Simulation summary

Sc2BC2 (space group #139); r²SCAN+rVV10; spin polarisation of the current, negative for the minority spin 0.0 %; root-mean-square Fermi velocity 4.55 10⁵ m/s; lowest plasma frequency of any direction 2.96 eV; resistivity times mean free path 15.5 10⁻¹⁶ Ω m²; resistivity times mean free path, along the best axis 10.4 10⁻¹⁶ Ω m²; resistivity times mean free path, along the worst axis 20.6 10⁻¹⁶ Ω m²
Nb4CuSn2B (space group I4/mcm); DFT-r2SCAN; spin polarisation of the current, negative for the minority spin 0.0 %; lowest plasma frequency of any direction 2.32 eV; highest plasma frequency of any direction 2.99 eV; resistivity times mean free path 26.5 10⁻¹⁶ Ω m²; resistivity times mean free path, along the best axis 20.5 10⁻¹⁶ Ω m²; resistivity times mean free path, along the worst axis 31.1 10⁻¹⁶ Ω m²
RhBaH2 (space group #63); r²SCAN+rVV10; spin polarisation of the current, negative for the minority spin 0.0 %; root-mean-square Fermi velocity 6.07 10⁵ m/s; lowest plasma frequency of any direction 1.64 eV; resistivity times mean free path 31.0 10⁻¹⁶ Ω m²; resistivity times mean free path, along the best axis 13.7 10⁻¹⁶ Ω m²; resistivity times mean free path, along the worst axis 92.9 10⁻¹⁶ Ω m²
Pd5AgSe (space group P4/mmm); r²SCAN+rVV10; spin polarisation of the current, negative for the minority spin 0.0 %; root-mean-square Fermi velocity 6.03 10⁵ m/s; lowest plasma frequency of any direction 4.24 eV; resistivity times mean free path 14.4 10⁻¹⁶ Ω m²; resistivity times mean free path, along the best axis 10.4 10⁻¹⁶ Ω m²; resistivity times mean free path, along the worst axis 17.8 10⁻¹⁶ Ω m²
Nb4AlC3 (space group P63/mmc); DFT-r2SCAN; spin polarisation of the current, negative for the minority spin 0.0 %; lowest plasma frequency of any direction 2.28 eV; highest plasma frequency of any direction 3.42 eV; resistivity times mean free path 22.4 10⁻¹⁶ Ω m²; resistivity times mean free path, along the best axis 18.7 10⁻¹⁶ Ω m²; resistivity times mean free path, along the worst axis 36.7 10⁻¹⁶ Ω m²
CsKNi3As3 (space group Amm2); r²SCAN+rVV10; spin polarisation of the current, negative for the minority spin 0.0 %; root-mean-square Fermi velocity 3.35 10⁵ m/s; lowest plasma frequency of any direction 0.70 eV; resistivity times mean free path 23.7 10⁻¹⁶ Ω m²; resistivity times mean free path, along the best axis 8.9 10⁻¹⁶ Ω m²; resistivity times mean free path, along the worst axis 188.3 10⁻¹⁶ Ω m²
RhB (space group #194); r²SCAN+rVV10; spin polarisation of the current, negative for the minority spin 0.0 %; root-mean-square Fermi velocity 8.51 10⁵ m/s; lowest plasma frequency of any direction 4.65 eV; resistivity times mean free path 18.2 10⁻¹⁶ Ω m²; resistivity times mean free path, along the best axis 13.0 10⁻¹⁶ Ω m²; resistivity times mean free path, along the worst axis 22.7 10⁻¹⁶ Ω m²
RbK2PtGe4 (space group Pmmn); r²SCAN+rVV10; spin polarisation of the current, negative for the minority spin 0.0 %; root-mean-square Fermi velocity 7.22 10⁵ m/s; lowest plasma frequency of any direction 0.30 eV; resistivity times mean free path 38.1 10⁻¹⁶ Ω m²; resistivity times mean free path, along the best axis 13.9 10⁻¹⁶ Ω m²; highest plasma frequency 5.23 eV